[r2SCAN] GaRuTaV [F-43m]: wavelength of the dip in R(λ) = 410 nm, dip reflectivity R_dip = 53 %
[HSE06] C6H6N4O3Pb [P-1]: calculated bandgap = 3.60 eV
[r2SCAN] GeIn3Sr2 [Pmm2]: closest In–Ge contact distance = 2.64 Å, In–In nearest-neighbor distance = 2.73 Å, closest Sr–In contact distance = 3.53 Å, closest Sr–Ge contact distance = 3.54 Å
[r2SCAN] Pd6PtSc [P4/mmm]: volume per atom = 15.3 Å^3/atom
[r2SCAN] SrFe2PN [Cmcm]: principal component of the electric field gradient at the strontium site = 5.47 ×10²¹ V/m², Sr quadrupolar asymmetry parameter ηQ = 0.59, Sr quadrupolar coupling magnitude = 40.3 MHz, highest NQR transition frequency for Sr = 6.53 MHz, principal component of the electric field gradient at the iron site = -2.51 ×10²¹ V/m², Fe quadrupolar asymmetry parameter ηQ = 0.57
[r2SCAN] Mg4AgGa3 [Pmma]: ε2 at 3 eV excluding the intraband (Drude) term = 12, ε2 at 5 eV excluding the intraband (Drude) term = 1.9
[r²SCAN+rVV10] SrBr2 (strontium dibromide) [Pnma]: electron effective mass me* along the c direction = 0.33 m_e, electron mass parallel to the b-axis = 0.35 m_e, electron effective mass along the a axis = 0.36 m_e
[r2SCAN] La2MgPd4Zn3 [P-4m2]: La 5d PDOS at EF (states/eV/La atom) = 0.90, La 4f PDOS at EF (states/eV/La atom) = 0.096, Pd 4d PDOS at EF (states/eV/Pd atom) = 0.14, Zn 3d PDOS at EF (states/eV/Zn atom) = 0.008
[r2SCAN] AlNi5Y12 [Immm]: second-order elastic constant C44 = 24.4 GPa, second-order elastic constant C55 = 27.6 GPa, second-order elastic constant C66 = 19.1 GPa
[r2SCAN] Pd7Se2Sn [I4/mmm]: Pd 4d PDOS at EF (states/eV/Pd atom) = 0.50, Sn 5s PDOS at EF (states/eV/Sn atom) = 0.078, Sn 5p PDOS at EF (states/eV/Sn atom) = 0.55, Se 4p PDOS at EF (states/eV/Se atom) = 0.65
[r2SCAN] Zr6InC [R-3]: second-order elastic constant C15 = -15.5 GPa
[r2SCAN] Ba2PdCu2 [C2/m]: DOS at the Fermi level = 0.49 per eV per atom